Calculated properties

[r2SCAN+rVV10] monoclinic BiScS2 (C2/c, No. 15): magnetic moment = 0.00 μB per atom
[vdW-DF3-opt2] rhombohedral AlSbO3 (R-3, No. 148): magnetic moment = 0.00 μB per atom